Calculated properties

Q: What does hybrid DFT (HSE06) give for NbWAu8 (space group Cmmm)?
A: The E_f is 0.1 eV atom⁻¹.